Relaxed structures from a DFT study of the ligand transfer F* + TiCl4 → Cl* + TiFCl3, which hands Cl to a top Al atom (originally bonded to 5 F) on α-AlF3(11-20)

They can include metastable forms and reference structures, such as a clean host or a free molecule. Learned potentials proposed many of the starting structures, and made any amorphous part.

A slab (Al32Cl4F96Ti), relaxed in r2SCAN+rVV10 with the first 20 atoms held:
133
Lattice="11.8504 0 0 4.3882 11.694 0 0 0 25" pbc="T T F"
F 0.965 1.328 6.005
F 8.915 1.521 6.021
F 5.028 4.251 6.005
F 12.96 4.435 6.013
F 9.062 7.156 6.022
F 5.164 7.356 6.008
F 13.143 10.1 6.006
F 9.213 10.267 6
F 6.961 2.878 6.901
F 11.018 5.801 6.902
F 15.077 8.724 6.902
F 7.287 11.648 6.902
Al 1.901 1.391 7.354
Al 7.961 1.445 7.357
Al 5.964 4.315 7.354
Al 12.016 4.366 7.356
Al 10.017 7.234 7.358
Al 4.225 7.288 7.354
Al 8.283 10.21 7.353
Al 14.081 10.161 7.354
F 12.884 2.878 7.973
F 5.094 5.801 7.97
F 9.152 8.725 7.973
F 13.212 11.649 7.974
F 6.489 0.765 8.113
F 10.549 3.688 8.114
F 7.42 4.994 8.149
F 2.769 6.61 8.148
F 11.487 7.914 8.11
F 15.545 10.832 8.132
F 3.361 2.063 8.152
F 6.824 9.54 8.152
F 1.312 0.496 8.759
F 8.546 2.341 8.752
F 5.378 3.428 8.761
F 12.603 5.256 8.754
F 9.437 6.347 8.762
F 4.81 8.176 8.763
F 13.489 9.266 8.751
F 8.872 11.106 8.754
F 10.863 1.414 9.21
F 3.067 4.333 9.249
F 11.175 10.184 9.204
F 7.123 7.271 9.252
Al 9.981 2.91 9.645
Al 12.056 8.691 9.645
Al 3.964 2.853 9.678
Al 8.02 5.783 9.682
Al 14.019 5.821 9.679
Al 6.225 8.75 9.68
Al 16.119 11.619 9.668
Al 10.307 11.676 9.652
F 4.946 1.417 10.127
F 8.994 4.338 10.124
F 13.042 7.264 10.121
F 5.246 10.185 10.135
F 7.341 0.614 10.537
F 2.581 2.226 10.624
F 11.381 3.521 10.564
F 6.612 5.182 10.606
F 3.574 6.428 10.609
F 10.649 8.075 10.552
F 7.616 9.376 10.618
F 14.706 10.983 10.574
F 9.389 2.04 11.108
F 13.387 4.973 11.144
F 12.646 9.553 11.121
F 9.679 10.83 11.139
F 0.518 0.767 11.153
F 4.592 3.69 11.171
F 8.643 6.63 11.157
F 5.589 7.919 11.172
F 6.987 2.914 11.562
F 11.006 5.792 11.582
F 15.025 8.681 11.611
F 7.293 11.652 11.632
Al 7.981 1.482 12.016
Al 1.921 1.392 12.083
Al 6.003 4.323 12.077
Al 11.965 4.354 12.072
Al 10.073 7.246 12.069
Al 4.189 7.276 12.086
Al 14.038 10.12 12.053
Al 8.276 10.215 12.074
F 12.887 2.873 12.498
F 5.101 5.799 12.53
F 9.167 8.738 12.505
F 13.192 11.645 12.497
F 6.495 0.889 12.842
F 11.51 7.846 12.928
F 15.51 10.683 12.906
F 10.563 3.754 12.986
F 7.397 4.893 13.041
F 2.809 6.69 13.045
F 3.32 1.911 13.104
F 6.87 9.684 13.069
F 8.549 2.308 13.49
F 12.584 5.214 13.525
F 1.295 0.569 13.587
F 5.404 3.498 13.601
F 9.469 6.424 13.558
F 4.798 8.097 13.608
F 13.435 9.343 13.571
F 8.898 11.048 13.573
F 10.827 1.38 13.792
F 3.017 4.272 13.846
F 7.161 7.303 13.851
F 11.134 10.173 13.973
Al 6.003 0.047 14.267
Al 16.048 11.586 14.283
Al 3.977 2.857 14.438
Al 8.052 5.788 14.415
Al 14.01 5.789 14.42
Al 6.234 8.757 14.422
Al 10.016 2.894 14.507
Al 11.988 8.617 14.499
F 5.035 1.371 14.893
F 9.068 4.367 14.906
F 13.019 7.216 14.908
F 5.16 10.225 14.882
F 7.345 0.406 15.294
F 10.632 8.132 15.352
F 14.797 11.346 15.436
Cl 11.807 3.271 15.71
F 3.129 5.887 15.75
F 7.128 5.714 15.777
F 9.255 1.92 15.874
F 3.333 2.858 15.944
F 7.015 8.851 15.862
Cl 12.768 9.693 16.616
Ti 8.852 0.273 16.778
Cl 7.279 0.921 18.133
Cl 10.443 0.263 18.257

A slab (Al32Cl4F96Ti), relaxed in r2SCAN+rVV10 with the first 20 atoms held:
133
Lattice="11.8504 0 0 4.3882 11.694 0 0 0 25" pbc="T T F"
F 0.965 1.328 6.005
F 8.915 1.521 6.021
F 5.028 4.251 6.005
F 12.96 4.435 6.013
F 9.062 7.156 6.022
F 5.164 7.356 6.008
F 13.143 10.1 6.006
F 9.213 10.267 6
F 6.961 2.878 6.901
F 11.018 5.801 6.902
F 15.077 8.724 6.902
F 7.287 11.648 6.902
Al 1.901 1.391 7.354
Al 7.961 1.445 7.357
Al 5.964 4.315 7.354
Al 12.016 4.366 7.356
Al 10.017 7.234 7.358
Al 4.225 7.288 7.354
Al 8.283 10.21 7.353
Al 14.081 10.161 7.354
F 12.882 2.877 7.974
F 5.096 5.802 7.972
F 9.155 8.726 7.972
F 13.209 11.647 7.974
F 6.497 0.77 8.148
F 3.37 2.068 8.117
F 10.551 3.696 8.133
F 2.757 6.61 8.112
F 6.826 9.53 8.141
F 15.547 10.841 8.107
F 7.422 4.981 8.16
F 11.476 7.915 8.152
F 1.309 0.493 8.745
F 8.543 2.337 8.766
F 5.375 3.421 8.757
F 12.603 5.259 8.755
F 9.439 6.348 8.769
F 4.812 8.18 8.75
F 13.493 9.271 8.755
F 8.869 11.099 8.759
F 10.843 1.419 9.209
F 3.069 4.34 9.207
F 7.129 7.254 9.245
F 11.181 10.192 9.25
Al 14.037 5.833 9.645
Al 16.113 11.615 9.641
Al 3.94 2.85 9.656
Al 9.979 2.909 9.67
Al 8.022 5.775 9.685
Al 6.23 8.743 9.672
Al 12.08 8.707 9.683
Al 10.284 11.674 9.674
F 4.914 1.415 10.127
F 9.004 4.342 10.14
F 13.054 7.261 10.122
F 5.251 10.186 10.116
F 2.518 2.217 10.543
F 7.283 0.609 10.612
F 11.393 3.544 10.575
F 6.638 5.152 10.635
F 3.59 6.443 10.558
F 10.677 8.098 10.614
F 7.639 9.344 10.598
F 14.708 11 10.55
F 0.468 0.793 11.102
F 4.57 3.695 11.144
F 13.452 4.976 11.128
F 5.6 7.888 11.13
F 9.342 2.066 11.157
F 8.659 6.609 11.177
F 12.705 9.552 11.158
F 9.656 10.837 11.167
F 6.956 2.881 11.637
F 11.072 5.843 11.615
F 15.055 8.712 11.57
F 7.256 11.61 11.561
Al 1.872 1.345 12.018
Al 7.934 1.437 12.074
Al 5.967 4.31 12.089
Al 12.06 4.405 12.057
Al 4.177 7.284 12.057
Al 10.062 7.25 12.089
Al 8.245 10.202 12.073
Al 14.138 10.175 12.072
F 12.901 2.879 12.501
F 5.078 5.791 12.502
F 9.156 8.728 12.529
F 13.211 11.654 12.5
F 3.356 1.932 12.851
F 10.589 3.838 12.907
F 15.569 10.762 12.93
F 2.773 6.674 12.98
F 6.86 9.623 13.026
F 6.519 0.913 13.067
F 7.352 4.836 13.117
F 11.449 7.824 13.06
F 1.298 0.53 13.496
F 4.793 8.163 13.488
F 8.54 2.253 13.587
F 5.326 3.47 13.582
F 12.661 5.193 13.573
F 9.449 6.435 13.609
F 13.529 9.356 13.567
F 8.843 11.029 13.598
F 10.839 1.427 13.809
F 11.209 10.232 13.835
F 7.052 7.198 13.859
F 3.079 4.331 13.967
Al 3.84 2.766 14.282
Al 10.031 2.929 14.269
Al 8.027 5.783 14.445
Al 6.204 8.736 14.413
Al 12.103 8.739 14.419
Al 10.279 11.673 14.419
Al 2.266 5.883 14.53
Al 16.07 11.594 14.488
F 4.813 1.441 14.904
F 9.073 4.287 14.87
F 13.113 7.308 14.911
F 5.201 10.146 14.907
F 2.494 2.411 15.306
F 14.674 11.19 15.329
F 11.252 3.145 15.453
Cl 4.023 6.402 15.721
F 7.207 8.858 15.717
F 11.201 8.678 15.794
F 6.661 0.059 15.864
F 0.546 0.885 15.888
F 7.407 5.799 15.962
Cl 13.224 4.813 16.599
Ti 0.96 2.523 16.782
Cl 2.551 1.908 18.134
Cl 11.239 2.544 18.282
